Computed values

Formula & Space group & Case & Method & Result \\
\hline
delta-AuSn & P6$_3$/mmc, hexagonal & Pb-on-Au substitution, on 1 of 16 sublattice sites & PBEsol & near-Fermi-level density of states (DOS, window half-width ≈ 0.4 eV) 0.368 states/eV per atom \\
lutetium orthotantalate (LuTaO$_4$) & P2/c, monoclinic & Se-on-O substitution (4-fold site), on 1 of 16 sublattice sites & HSE06 & theoretical largest gap near E$_F$ 4.432 eV; theoretical HOMO-LUMO energy gap ΔE$_{HL}$ 4.432 eV \\